| Formula | Symmetry | Case | Method | Remark | Result |
|---|---|---|---|---|---|
| monoclinic hafnium dioxide | - | Sn–H complex (Sn$_{\mathrm{Hf}}$–H$_{\mathrm{i}}$), spin magnetic moments of 1 and 0 μB in charge states -2 and -3, respectively | HSE06 + one-dimensional multiphonon theory | one charge is never the lowest (negative U); the pair isn't bound at some charges; such values missed their lab check badly, and real capture can be far faster | electron capture cross section by direct multiphonon emission at room temperature for the defect in charge state -2 2e-18 cm²; electron capture cross section by direct multiphonon emission at 150 K for the defect in charge state -2 1.4e-19 cm²; electron capture cross section by direct multiphonon emission at 450 K for the defect in charge state -2 6.3e-18 cm²; electron trapping coefficient at room temperature via direct multiphonon emission, trap charge state -2 prior to capture 1.8e-11 cm³/s; apparent activation energy for thermally activated electron capture, from σ$_{n}$(T) near 300 K, capture at charge -2 0.08 eV |
| wurtzite gallium(III) nitride | P6$_{3}$mc | Ge–Mn complex (Ge$_{\mathrm{Ga}}$–Mn$_{\mathrm{Ga}}$), spin magnetic moments of 4 and 5 μB in charge states +1 and 0, respectively | HSE06 + one-dimensional multiphonon theory | from an extrapolated curve; such values missed their lab check badly, and real capture can be far faster | hole capture cross section by direct multiphonon emission at room temperature for the defect in charge state 0 4.1e-17 cm²; hole capture cross section by direct multiphonon emission at 150 K for the defect in charge state 0 4e-17 cm²; hole capture cross section by direct multiphonon emission at 450 K for the defect in charge state 0 5.3e-17 cm²; nonradiative hole capture coefficient at room temperature, direct multiphonon emission, for a centre initially in charge state 0 4.1e-10 cm³/s; thermal activation energy of σ$_{p}$ near 300 K, hole capture by the defect in charge state 0 0.01 eV |
| beta-Si3N4 | P63/m | Hf on Si's site next to a vacancy of N, on the N site with 3 Si neighbours at a mean 1.73 Å, net spin 0 μB at charge -1 and 1 μB at charge -2, in a metastable form at charge -2 | HSE06 + one-dimensional multiphonon theory | other routes probably dominate; such values missed their lab check badly, and real capture can be far faster | electron capture cross section by direct multiphonon emission at room temperature for the defect in charge state -1 2.2e-21 cm²; electron capture cross section by direct multiphonon emission at 150 K for the defect in charge state -1 3.4e-22 cm²; electron capture cross section by direct multiphonon emission at 450 K for the defect in charge state -1 5.1e-21 cm²; electron trapping coefficient at room temperature via direct multiphonon emission, trap charge state -1 prior to capture 3.1e-14 cm³/s; apparent activation energy for thermally activated electron capture, from σ$_{n}$(T) near 300 K, capture at charge -1 0.06 eV |
| 4H-SiC | P63mc | interstitial H next to interstitial O, net spin 1 μB at charge 0 and 0 μB at charge -1, in a metastable form at charge 0 | r²SCAN + one-dimensional multiphonon theory with HSE06 coupling | one charge is never the lowest (negative U); from an extrapolated curve; other routes probably dominate; such values missed their lab check badly, and real capture can be far faster | hole capture cross section by direct multiphonon emission at room temperature for the defect in charge state -1 1.3e-14 cm² |